stishovite (SiO₂) (P4₂/mnm) | rev-vdW-DF2 | relative total energy (P3121 phase taken as zero) 78.60 meV atom⁻¹
β-B₂O₃ | MACE-MPA-0 (machine-learned potential) | relative total energy (P3121 phase taken as zero) 9.36 meV atom⁻¹